When orthorhombic BaZn₂Si in Cmcm is calculated with PBEsol+SOC, the density of states within about 0.2 eV of the Fermi level is 0.338 states/eV per atom.

When tetragonal Ta₈Ge in I4/mmm (lattice fixed to that of Ta₈In) is calculated with AM05, the density of states within about 0.2 eV of the Fermi level is 1.005 states/eV per atom.

When tetragonal Mo₂RhCo in P4/mmm is calculated with DFT (LDA) (remark: doubtful: the average over energy may be far from the value at the Fermi level itself, and can even change the other way), the density of states within about 0.2 eV of the Fermi level is 0.662 states/eV per atom.

We ran DFT-PBEsol on trigonal Cs₃Rb₃Bi₂ in P3m1 ((0001) plane strained biaxially by -1.6%) and found that its density of states within about 0.2 eV of the Fermi level is 0.478 states/eV per atom, its energy relative to the unstrained cell is 2.237 meV/atom and its mean in-plane stress, positive in tension is -0.422 GPa.

When TaNi3 in Pmmn (-1.5% biaxial strain in the (001) plane) is calculated with WC, the density of states within about 0.2 eV of the Fermi level is 0.600 states/eV per atom.

When tetragonal CdSnSTe in P4/mmm (2 GPa) is calculated with revTPSS, the density of states within about 0.2 eV of the Fermi level is 0.168 states/eV per atom and the mean Fermi velocity is 7.624 10⁵ m/s.

We ran AM05 on PdInF6 in P-1 (+2.4% uniaxial strain along [100], other dimensions held) (remark: doubtful: the average over energy may be far from the value at the Fermi level itself, and can even change the other way) and found that its density of states within about 0.2 eV of the Fermi level is 0.586 states/eV per atom.

When tetragonal AuAlTi₂O₆ in P4/mmm (6 GPa) is calculated with DFT-PBEsol (remark: doubtful: the average over energy may be far from the value at the Fermi level itself, and can even change the other way), the density of states within about 0.2 eV of the Fermi level is 0.216 states/eV per atom.

We ran DFT-PBEsol on hexagonal tungsten mononitride in P6̄m2 ([0001], [11̄00] shear strain component = +4.5%) and found that its density of states within about 0.2 eV of the Fermi level is 0.515 states/eV per atom, its mean Fermi velocity is 6.854 10⁵ m/s, its energy relative to the unstrained cell is 7.592 meV/atom and its shear stress is 5.182 GPa.

We ran DFT (LDA) on CoPd2NiSi4 in Pm and found that its density of states within about 0.2 eV of the Fermi level is 0.257 states/eV per atom.

We ran DFT (LDA) on tetragonal VRh₈ in I4/mmm and found that its density of states within about 0.2 eV of the Fermi level is 1.113 states/eV per atom.

When rhombohedral AgSn₂Sb in R3̄m ((0001) plane strained biaxially by -1.5%) is calculated with vdW-DF3-opt2, the density of states within about 0.2 eV of the Fermi level is 0.429 states/eV per atom and the mean Fermi velocity is 9.439 10⁵ m/s.

We ran DFT-PBEsol on tetragonal Cu₂NiSn in P4/nmm (lattice fixed to that of Ag₂NiSn) and found that its density of states within about 0.2 eV of the Fermi level is 0.550 states/eV per atom.

When hexagonal ReO₃ (rhenium trioxide) in P6/mmm (lattice fixed to that of WO₃) is calculated with TM, the density of states within about 0.2 eV of the Fermi level is 0.220 states/eV per atom and the mean Fermi velocity is 6.818 10⁵ m/s.

When HfCrAl6 in P4/mmm is calculated with DFT (LDA), the density of states within about 0.2 eV of the Fermi level is 0.468 states/eV per atom, the spin polarisation near the Fermi level is 31.55 %, the largest spin moment on one atom is 1.357 μB, the magnetocrystalline anisotropy (positive for an easy axis) is 0.020 meV/atom, the magnetocrystalline anisotropy per volume (positive for an easy axis) is 0.215 MJ/m³ and the orbital moment of the most magnetic element is -0.009 μB.

When Sc4C2SbAs in P-6m2 (+1% biaxial strain in the (11-20) plane) is calculated with TPSS, the density of states within about 0.2 eV of the Fermi level is 0.297 states/eV per atom.